GGA-PBEsol predicts that ZnSnN2 in R3m has a volumetric mass density of 6.522 g/cm3, a mean nearest-neighbour distance of 2.037 Å, a lattice parameter a of 3.381 Å, a c-axis lattice parameter of 16.37 Å and a mean bond length between the Sn site and its 4 nearest neighbours of 2.090 Å.